a-La0.6Ga0.4O1.5/4H-SiC was studied in dielectric-dependent PBE0 (remark: a learned potential made the glass), where its calculated gate dielectric bandgap equals 5.360 eV.
Within dielectric-dependent PBE0, amorphous Al0.6Ta0.4O1.63N0.18 on monolayer MoTe2 (remark: a learned potential made the glass; this method failed its lab check) is found to have a calculated gate dielectric bandgap of 5.428 eV.
Within dielectric-dependent PBE0, a-Hf2Nd2O7/4H-SiC (remark: a learned potential made the glass; 4f levels left out) is found to have a calculated gate dielectric bandgap of 5.649 eV.
Within dielectric-dependent PBE0, a-Zr0.9Al0.1O1.95/4H-SiC (remark: a learned potential made the glass) is found to have a calculated gate dielectric bandgap of 5.645 eV.
amorphous P0.7Sn0.3O2.35 on InP was studied in dielectric-dependent PBE0 (remark: a learned potential made the glass; this method failed its lab check), where its calculated gate dielectric bandgap equals 6.652 eV.
a-Ti0.8Y0.2O1.9/InGaP2 was studied in dielectric-dependent PBE0 (remark: a learned potential made the glass; this method failed its lab check), where its calculated gate dielectric bandgap equals 4.924 eV.
a-Mg0.8Sc0.2O0.94N0.1/InAs was studied in dielectric-dependent PBE0 (remark: a learned potential made the glass; this method failed its lab check), where its calculated gate dielectric bandgap equals 4.706 eV.
a-Al0.9Ba0.1O1.05N0.26/4H-SiC was studied in dielectric-dependent PBE0 (remark: a learned potential made the glass), where its calculated gate dielectric bandgap equals 5.419 eV.